Computed values

crystal & symmetry & functional & magnetic moment per atom [μ_B/atom] \\
\hline
cubic In4Ir4Ba3 & I-43m & r²SCAN & 0.00 \\